Q: What does MACE-MPA-0+D3(BJ) (machine-learned potential) give for neutral Cuᵢ in Al₄GaSc₃N₈ [Cm, no. 8] (32-atom cell, from the pure elements)?
A: The formation energy is 3.52 eV.